First-principles data

According to r2SCAN on r2SCAN+rVV10 geometries, a surface Al atom (bonded to 5 O, and to N of the adsorbate; 1.6 Å below the adsorbate-free surface's top heavy atom) beside intact adsorbed pyridine on OH-terminated α-Al2O3(1-102) with terminal and bridging OH densities of 4.1 and 4.1 nm⁻², respectively (areal coverage of 0.82 per square nanometer) has a Bader charge of Al (ground state) of 2.50 e and a Bader charge of Al (with the core hole, counting its charge) of 2.92 e. At the r2SCAN level, a defect pair of aluminum incorporated on the gallium sublattice and magnesium incorporated on the gallium sublattice (Al_Ga–Mg_Ga) in wurtzite gallium(III) nitride (P63mc) (charge -1, atom: Al with 4 N at 1.85 to 1.91 Å, part of the defect) shows a Bader charge of Al (ground state) of 2.41 e. According to r2SCAN on r2SCAN+rVV10 geometries, a surface Al atom (bonded to 8 Al, and to N of the adsorbate; 0.1 Å above the adsorbate-free surface's top heavy atom; one of 2 alike) beside intact adsorbed N2O on adsorbate-free Al (111) facet (areal coverage of 0.91 per square nanometer) (remark: at best metastable, as a reacted form is lower) has a Bader charge of Al (ground state) of 0.59 e and a Bader charge of Al (with the core hole, counting its charge) of -0.64 e. At the r2SCAN level, (111) cleavage with Al replacing Cu atoms at the fracture plane in copper (Cu) (Fm-3m) (9.04 Al atoms/nm² (1 per 2 primitive in-plane cells), charge-neutral supercell, cleavage plane between atomic layers 2.06 Å apart, Al in the crystal prior to cleavage) shows a Bader charge of Al of 1.36 e, a shortest Al-Al distance of 2.527 Å and an expansion normal to the sheet of 0.12 Å.